Calculated properties

Ru5Ge in P2/m, -1% uniaxial strain along [010]; DFT (PBEsol) (remark: doubtful: it relaxed to a cell whose proportions differ from the given one's by over 8%); density of electronic states g(E) within roughly 0.2 eV on either side of the Fermi level 1.070 states/eV per atom; elastic strain energy 1.001 meV/atom; stress along the uniaxial loading direction (positive for tension) -2.396 GPa
AlGaZr in Pmma; r2SCAN+SOC; density of electronic states g(E) within roughly 0.2 eV on either side of the Fermi level 0.308 states/eV per atom
SnTi$_2$Se$_6$ in P$\bar{3}$m1; LDA (VWN); density of electronic states g(E) within roughly 0.2 eV on either side of the Fermi level 0.255 states/eV per atom
InCuZr in P6$_3$/mmc, in the ZrAuIn lattice; HISS; density of electronic states g(E) within roughly 0.2 eV on either side of the Fermi level 0.264 states/eV per atom
L10 IrV, (100)-plane biaxial strain: -0.5%; HSE06 hybrid DFT; density of electronic states g(E) within roughly 0.2 eV on either side of the Fermi level 0.757 states/eV per atom; mean Fermi velocity ⟨v$_F$⟩ 5.882 10⁵ m/s; elastic strain energy 1.166 meV/atom; mean in-plane stress (negative in compression) -2.836 GPa
infinite-layer CuSrO$_2$ in P4/mmm, (001)-plane biaxial strain: -0.8%; LDA (VWN); density of electronic states g(E) within roughly 0.2 eV on either side of the Fermi level 0.175 states/eV per atom; mean Fermi velocity ⟨v$_F$⟩ 6.852 10⁵ m/s
Ba2Zn in I4/mcm; HSE06 hybrid DFT; density of electronic states g(E) within roughly 0.2 eV on either side of the Fermi level 0.997 states/eV per atom; Hill-averaged shear modulus G$_H$ 4.76 GPa; E$_{Hill}$ 12.75 GPa; C11 26.64 GPa; C12 8.74 GPa; C13 5.16 GPa
AgZn$_2$Nb in P4/mmm, in the NbAu$_2$Ag lattice; r2SCAN meta-GGA; density of electronic states g(E) within roughly 0.2 eV on either side of the Fermi level 0.424 states/eV per atom; mean Fermi velocity ⟨v$_F$⟩ 5.872 10⁵ m/s; directionally averaged bare plasma frequency 5.227 eV; basal-plane Drude plasma energy ħω_p 5.655 eV; Drude plasma energy ħω_p along the c axis 4.241 eV; directionally averaged resistivity–mean free path product 12.87 10⁻¹⁶ Ω m²